{"formula": "amorphous In-Ga-Zn-O (In:Ga:Zn = 4:1:1)", "case": "O atom (bonded to 2 In and 1 Ga; 3.85 Å from the defect) at interstitial H (charge +1; as a hydroxyl; nearest metals In at 2.4 Å, In at 2.8 Å, In at 2.8 Å, In at 2.9 Å and Ga at 3.0 Å)", "xc": "LAK on r2SCAN geometries", "remark": "such values missed their lab check; a learned potential made the glass", "¹⁷O C_Q [MHz]": 5.53}